Computed values

r2SCAN meta-GGA predicts that NdCr2Ge2N (P4/mmm) has a ρ of 7.20 g/cm^3, a ΔE vs. competing phases of 41 meV atom⁻¹ and a density of states at the Fermi energy of 0.43 per eV per atom.